Calculated properties

[r²SCAN] Ge (Fd-3m), ordered alloy with Mg on 1 of 16 Ge sites, neutral Ge15Mg cell of symmetry F-43m, in shear on (111) along [11-2], other stresses relaxed (remark: on a k-mesh that may miss the band edges): calculated energy gap between the highest occupied and lowest unoccupied states at 17.5% shear strain (vanishing if the guest species supplies carriers) = 0.00 eV, calculated energy gap between the highest occupied and lowest unoccupied states at 21% shear strain (vanishing if the guest species supplies carriers) = 0.00 eV, calculated energy gap between the highest occupied and lowest unoccupied states at 24.5% shear strain (vanishing if the guest species supplies carriers) = 0.00 eV, calculated energy gap between the highest occupied and lowest unoccupied states at 25.8% shear strain (vanishing if the guest species supplies carriers) = 0.00 eV, calculated energy gap between the highest occupied and lowest unoccupied states at 28% shear strain (vanishing if the guest species supplies carriers) = 0.00 eV, calculated energy gap between the highest occupied and lowest unoccupied states at 31.5% shear strain (vanishing if the guest species supplies carriers) = 0.00 eV
[r²SCAN] Σ99 (557)[1-10] symmetric tilt grain boundary in rock-salt MgO (remark: from thin grains and few k-points, so it can be tenths of an eV off; the two grains' band edges are offset, which narrows the gap): calculated band-gap energy = 4.17 eV
[r²SCAN] Si (Fd-3m), brittle cleavage along a (111) sheet of Pb solutes occupying Si lattice sites, 1 Pb per 4 primitive in-plane unit cells (planar density 1.95 × 10¹⁴ cm⁻²), electrically neutral cell, fracture plane between layers initially 2.36 Å apart (remark: on a k-mesh that may miss the band edges): calculated bandgap at a rigid opening displacement of 2.2 Å = 0.00 eV
[r²SCAN] GaAs (F-43m), in hydrostatic tension (remark: on a k-mesh that may miss the band edges): calculated band gap at 10% mean linear strain = 0.00 eV, calculated band gap at 12% mean linear strain = 0.00 eV, calculated band gap at 14% mean linear strain = 0.00 eV, calculated band gap at 16% mean linear strain = 0.00 eV, calculated band gap at 18% mean linear strain = 0.00 eV
[HSE06 on r²SCAN geometries] C (Fd-3m), in uniaxial strain normal to (111), lateral lattice held (remark: on a coarse k-mesh that may miss the band edges): band-gap energy at the highest point of the r2SCAN stress–strain curve = 1.95 eV